Formula & Space group & Case & Theory & Remark & Result \\
\hline
a-GaZnO (Ga:Zn = 5:1) & - & Zn atom (with a share of the trapped electrons; neighbours O at 2.00, 2.08 and 2.18 Å; nearest metal Ga at 2.51 Å; 2.6 Å from the defect) at interstitial H (charge -1; as a hydroxyl; nearest metals Ga at 2.4 Å, Ga at 2.6 Å, Zn at 2.6 Å, Ga at 2.7 Å and Zn at 2.9 Å) & LAK ΔSCF on r2SCAN geometries & not checked against measurements; a learned potential made the glass; metals trap two of the electrons; includes a lasting rearrangement of the glass; without the cell's charged background, about 0.2 eV higher per unit of positive charge & core-level Zn 2p binding-energy shift (relative to its element's mean in the defect-free film) 0.77 eV \\
antipolar orthorhombic (Pbca) Hf0.5Zr0.5O2 with Sr on 6.25% of the cation sites and Ta on 12.5% of the cation sites & - & stress-free, one quasi-random Hf13Zr13Ta4Sr2O64 cell & r2SCAN+rVV10 & - & effective coordination number of Ta 6.5; mean bond length of Ta 2.044 Å; effective coordination number of Hf 6.8; mean bond length of Hf 2.135 Å; effective coordination number of Zr 6.7; mean bond length of Zr 2.146 Å \\
Al$_3$Cu$_2$ & P$\bar{3}$m1 & Cl$_{\mathrm{i}}$, having pushed one Cu off its site & r²SCAN & - & distance from the Cl defect atom to the nearest Cu site of the perfect lattice 1.12 Å \\
SnO2 (P42/mnm) with V on 4.17% of the Sn sites (1.1×10²¹ cm⁻³) & - & periodic array of neutral dopants, at the undoped r2SCAN lattice, no spin-orbit coupling & r²SCAN & not checked against measurements & computed mean energy of the majority-spin impurity band in the gap (above the valence band edge) 0.86 eV; computed bottom of the majority-spin impurity band in the gap (above the valence band edge) 0.85 eV; computed top of the majority-spin impurity band in the gap (above the valence band edge) 0.86 eV; filling of the majority-spin impurity band in the gap 100 %; share on V of the majority-spin impurity band in the gap 82 %; share on V's neighbors of the majority-spin impurity band in the gap 6 % \\
α-cristobalite SiO2(101) with 4.9 F per nm², then modified (O replaced by 2 F: 3.7 per nm²) & - & recoil ejection of SiF3 from the surface, kick along the outward normal to the group SiF3 as a whole, which has 1 Si-O bond to the surface and whose Si lies 1.02 Å below the highest atom, 1.63 nm² cell at 0 K & r²SCAN & not checked against measurements & frozen-atom removal energy (to take neutral SiF3 far away with every atom frozen) 6.39 eV \\
monoclinic HfO2 & P21/c & Ba on Hf's site next to a vacancy of O, charge +1, spin 1/2, on the O site with 3 Hf at a mean 2.08 Å, about C1 symmetry, nucleus: Hf with 7 O at 2.06 to 2.25 Å, 3.39 Å from the atom with the most spin & HSE06 & this charge is never the stable one; the isotropic part lacks core polarization & isotropic ¹⁷⁷Hf hyperfine coupling a -5.63 MHz; axial ¹⁷⁷Hf hyperfine coupling b (A∥ = a + 2b) -0.13 MHz \\
SiO2 on Si(001) (model 4) & - & O atom (bonded to 2 Si at 1.63 to 1.64 Å with an angle of 130°; 2.0 Å from the defect's centre; 2.4 Å into the amorphous SiO2 from the interface) at a Si dangling bond (backed by three O) with added F (charge 0; 4.0 Å into the amorphous SiO2 from the interface) in a stack & PBEsol ΔSCF on HSE06 geometries & atoms' shifts narrowly missed their lab check; one small model of the interface & core-level O 1s binding-energy shift (relative to the same atom without the defect) 0.28 eV; initial-state part of the O 1s shift (relative to the same atom without the defect) 0.18 eV; final-state (screening) part of the O 1s shift (relative to the same atom without the defect) 0.10 eV \\
defect-free single crystal of body-centered cubic Mo & - & pulled normal to (332) at 0 K with the lateral lattice held and no shear, in its smallest cell, which allows no slip, tension positive & PBEsol & - & normal stress (at 33.75% strain) 46.5 GPa; normal stress (at 34.5% strain) 46.4 GPa; normal stress (at 36% strain) 46.2 GPa; normal stress (at 39% strain) 45.8 GPa; normal stress (at 42% strain) 45.4 GPa \\
P63mc ZnO containing 2.6×10²¹ cm⁻³ of Hf_Zn substitutional defects (6.25% of Zn sites) & - & periodic array of neutral dopants, at the undoped r2SCAN lattice, site symmetry 3m, no spin-orbit coupling & HSE06 on r2SCAN geometries & not checked against measurements; another form is close in energy, and other methods may prefer it & shift on doping of the lowest level into which the valence band edge splits -0.586 eV; spectral weight of the lowest level into which the valence band edge splits 7 %; shift on doping of the second-lowest level into which the valence band edge splits -0.022 eV; spectral weight of the second-lowest level into which the valence band edge splits 64 % \\
reaction Ti(N(CH3)2)4* → Ti(N(CH3)2)3* + N(CH3)2* on Si-terminated C54-TiSi2(111) precovered with 8.8 Si per nm² & - & 1.82 nm² cell & RPBE//rev-vdW-DF2 & the barrier may be far too high, as the path may not begin at the reactant's lowest pose; the search may have missed a lower arrangement of the layer & energy of the transition state relative to the gas-phase reactant 1.16 eV \\
gaseous RuClBr & - & name: bromochlororuthenium & binary-encounter-Bethe (BEB) theory on G0W0 levels//ωB97X-D3(BJ) & not checked against measurements & total electron-impact ionization cross section at 100 eV 12.7 Å²; total electron-impact ionization cross section at 200 eV 9.89 Å²; total electron-impact ionization cross section at 500 eV 5.74 Å²; total electron-impact ionization cross section at 1000 eV 3.46 Å² \\
a-GaZnO (Ga:Zn = 2:1) & - & O atom (neighbours Ga at 1.83 Å (which has 4 O), Ga at 1.85 Å (4 O), Zn at 1.96 Å (4 O)), defect-free, quenched sample 8, 1 eV broadening, energy scale calibrated to ZnO's measured peak & r2SCAN with half a core hole & not checked against measurements; a learned potential made the glass & peak cross-section of the O K-edge absorption (1st of 2 peaks) 1.06 Mb; peak cross-section of the O K-edge absorption (2nd of 2 peaks) 1.02 Mb \\